When ZrVMoGa4 (I-4m2) is calculated with r²SCAN-L, the DOS within ~0.4 eV of E_F is 0.531 states/eV per atom and the energy of mixing ΔE_mix (reference states: ZrV2Ga4 and ZrMo2Ga4, both in space group I4/mmm) is -11.70 meV per atom. We ran r²SCAN+SOC on intermetallic W5MoAl2 (P-4m2) and found that its DOS within ~0.4 eV of E_F is 0.389 states/eV per atom. We ran r²SCAN-L on Ti8Nb2C7N (Cc) (widely separated impurity pair) and found that its DOS within ~0.4 eV of E_F is 0.386 states/eV per atom. We ran r2SCAN on the neutral point defect Zn_Pt (site 2 of 5) in intermetallic Pt12AgZn3 (P4/mmm) (32-atom supercell) and found that its DOS within ~0.4 eV of E_F is 0.713 states/eV per atom. We ran r2SCAN on a neutral Fe vacancy in FeCo7 (Fm-3m) (32-atom cell) and found that its DOS within ~0.4 eV of E_F is 0.728 states/eV per atom, its near-E_F spin polarization is -66.49 %, its M_tot per cell is 59.57 Bohr magnetons and its largest atomic spin magnetic moment is 2.957 Bohr magnetons. When NaBa3Ta2O9 (sodium barium tantalum oxide) (P-3m1) is calculated with r2SCAN, the DOS within ~0.4 eV of E_F is 0.644 states/eV per atom. When Sn2S3Te (P1) is calculated with r²SCAN+rVV10, the DOS within ~0.4 eV of E_F is 0.150 states/eV per atom. When intermetallic YNi4Zn8 (C2/m) is calculated with PBEsol, the DOS within ~0.4 eV of E_F is 0.521 states/eV per atom.